DFT results

When interstitial Mn in Ga3AlP4 (P-43m) (an ordered alloy) is calculated with r2SCAN, the minimum Mn–P interatomic distance in charge state +2 is 2.40 angstrom and the minimum Mn–P interatomic distance in charge state 0 is 2.38 angstrom.